Calculated properties

[r2SCAN+rVV10] ordered GeSe₀.₇₅S₀.₂₅ (P1̄), Rh_Ge, an ordered alloy, on the 2i site with 1 S + 2 Se neighbours at a mean 2.53 Å: Bader charge of the Rh atom (defect charge +1) = 0.26 e, Bader charge of the Rh atom (defect charge 0) = 0.20 e, Bader charge of the Rh atom (defect charge -2) = -0.08 e, Bader charge of the Rh atom (defect charge -3) = -0.20 e
[r2SCAN+rVV10 on rescaled r2SCAN geometries] tungsten carbide (P6̄m2), fluorine trapped by the carbon vacancy, F next to 6 W and 8 C, including the vacancy's formation, F taken from HF with release of H2, removed C referred to the pure element (remark: not checked against measurements): solution energy (without zero-point energy) = 3.12 eV, solution energy (with zero-point energy from r2SCAN) = 3.07 eV
[r2SCAN+rVV10] rock salt ZnO with S on 4.17% of the anion sites, stress-free, Zn48O46S2 cell (remark: this method missed its lab check): energy relative to the wurtzite phase = 194.5 meV per formula unit
[r2SCAN] a-InGaZnO (In:Ga:Zn = 1:3:6), O atom (bonded to 1 In, 1 Ga and 2 Zn; 2.99 Å from the defect) at an O vacancy (charge 0; the missing O was bonded to 1 Ga and 2 Zn; nearest metals Zn at 1.3 Å, Ga at 1.6 Å, Ga at 2.8 Å, Zn at 2.9 Å and Zn at 3.4 Å) (remark: not checked against measurements; a learned potential made the glass; with the core hole its sign may differ): initial-state O 1s binding-energy shift (relative to its element's mean in the defect-free film) = 0.19 eV, initial-state O 1s binding-energy shift (relative to the same atom without the defect) = 0.07 eV